According to PBEsol, harmonic, NaLi2S in P-3m1, #164 (element: Na, at: M) has a minimum PBEsol ω_opt at Γ (< 0 if imaginary) of 57 cm⁻¹, a highest Γ-point phonon frequency without LO-TO splitting (PBEsol) of 401 cm⁻¹, a min ωph(q) over cell-doubling q (PBEsol, < 0 if imaginary) of 23 cm⁻¹, a most negative imaginary-mode wavenumber calculated with the PBEsol functional (0 if none) of 0 cm⁻¹, an ω_max (PBEsol phonons) of 478 cm⁻¹ and a mean vibrational frequency calculated with the PBEsol functional of 235 cm⁻¹. According to r²SCAN, ThHfO4 in C2/c, #15 has a volume per atom of 13.6 Å³ per atom. At the r2SCAN+rVV10 level, Ra2YSbO6 in Fm-3m, #225 shows a formation enthalpy of -2.97 eV atom⁻¹. According to GGA-PBEsol, Lu2RhIr in Fm-3m, #225 has a square-wire resistivity ρ (w = 8 nm, T = 300 K) of 22.3 μΩ·cm. According to r2SCAN, on the structure from r2SCAN+rVV10, LiPa7P4S12 in P1, #1 has an optical relative permittivity at the r²SCAN level of 13.08. At the r²SCAN level, Ba2CuPtF2 in R3m, #160 shows a computed band gap of 0.00 eV. According to r²SCAN, CaNiIn4 in Cmcm, #63 has a 300 K resistivity of 8-nm-wide square nanowires calculated with the r²SCAN functional of 22.9 μΩ·cm. At the r²SCAN level, ThRu3C in Pm-3m, #221 shows a crystallographic density Dx of 12.18 g cm⁻³, a cohesive energy of the solid of 6.79 eV atom⁻¹ and a density of states at the Fermi energy of 0.378 per eV per atom. At the Boltzmann equation in PET-MAD, on a structure that the potential relaxed and DFT didn't level, CdPtO3 in Cmcm, #63 (temperature: 300) shows an average phonon thermal conductivity at 300 K from Boltzmann transport with an ML potential of 14.47 W/m·K, a lattice thermal conductivity (LTC) along the highest-LTC direction, MLFF-based BTE, 300 K of 25.55 W/m·K, a lattice thermal conductivity along the least conductive direction at 300 K (BTE, machine-learned potential) of 4.80 W/m·K, a MLIP-based Boltzmann-transport lattice thermal conductivity anisotropy (highest/lowest direction) at 300 K of 5.33, an average lattice thermal conductivity without isotope scattering at 300 K from the Boltzmann transport equation with a machine-learned interatomic potential of 14.75 W/m·K and a MLIP-BTE average phonon linewidth normalized by frequency at 300 K of 1.0 %. At the r2SCAN+D4 level, Ga(NH3)2Cl3 in C2/m, #12 shows a magnetic moment per atom of 0.00 μ_B/atom. At the r2SCAN+rVV10 level, K2PdTe2 in Immm shows a crystallographic density Dx of 4.30 g cm⁻³, an energy above the convex hull of competing phases of 29 meV/atom and a cohesive energy of the solid of 3.16 eV atom⁻¹. At the r²SCAN level, LaCd3 in Cmcm, #63 shows a computed band gap of 0.00 eV.